First-principles data

NbPtS3Se [P3m1] | HSE06+D3(BJ) | formation energy per atom -0.58 eV/atom
RhV [P4/mmm] | DFT (PBEsol) | softest optical mode frequency at q = 0 (negative if unstable) 179.7 cm⁻¹